Simulation summary

r2SCAN and r2SCAN+rVV10 predicts that In2AlAsSe3 in Cm has an electronic permittivity of 7.31, an ionic permittivity of 3.59, a refractive index of 2.70, a birefringence of 0.077, a reflectance below the gap of 0.212 and an electronic polarisability of 30.8 Å³ per formula unit. r2SCAN + spin-orbit coupling predicts that Er2Mo2C3 in C2/m (remark: The undoped crystal's own electrons and holes change the coefficient by 10 μV/K or more up to 10²¹ per cm³ at 300 K, up to 10²¹ at 600 K and up to 10²¹ at 900 K, and the second set's often at heavier doping and lower temperature too. Those values, of which some even have their sign reversed, hang on the overlap, and on giving electrons and holes the same relaxation time. r2SCAN can close a real gap) has a undoped conductivity over relaxation time (300 K) of 170 ×10¹⁸ per Ω m s, a undoped conductivity over relaxation time (600 K) of 180 ×10¹⁸ per Ω m s and a undoped conductivity over relaxation time (900 K) of 180 ×10¹⁸ per Ω m s. DFT-r2SCAN predicts that BeP2O6 in P2_1/c, no. 14 has a vibrational free energy (50 K) of 109 meV/atom, a vibrational free energy (100 K) of 108 meV/atom, a vibrational free energy (200 K) of 102 meV/atom, a vibrational free energy (298 K) of 91 meV/atom, a vibrational free energy (600 K) of 30 meV/atom and a vibrational free energy (1000 K) of -100 meV/atom. r2SCAN + spin-orbit coupling predicts that p-type carriers in Ba2InSbS5 in Cmc2_1, no. 36 has a Seebeck coefficient at 900 K (doping 1e+18 per cm³) of 683 μV/K, a Seebeck coefficient at 900 K (doping 1e+19 per cm³) of 486 μV/K, a Seebeck coefficient at 900 K (doping 1e+20 per cm³) of 289 μV/K and a Seebeck coefficient at 900 K (doping 1e+21 per cm³) of 100 μV/K.